{"formula": "rhombohedral B2BaHfO6", "sg": "R-3, No. 148", "case": "uniaxial strain ε = +1% along [11-20]", "xc": "GGA-PBEsol", "remark": "without LO-TO splitting", "highest optical phonon frequency at Γ [cm-1]": 1247}
{"formula": "Au2InGaSe4", "sg": "I-42m", "xc": "SevenNet-l3i5 (machine-learned potential)", "remark": "without LO-TO splitting", "highest optical phonon frequency at Γ [cm-1]": 179}
{"formula": "monoclinic Au2Ga2SeTe3", "sg": "C2, No. 5", "xc": "PET-OMat-S (machine-learned potential)", "remark": "without LO-TO splitting", "highest optical phonon frequency at Γ [cm-1]": 198}
{"formula": "trigonal ordered Sn0.25Ge0.75Pb2", "sg": "P3m1, No. 156", "xc": "r2SCAN meta-GGA", "remark": "without LO-TO splitting", "highest optical phonon frequency at Γ [cm-1]": 171}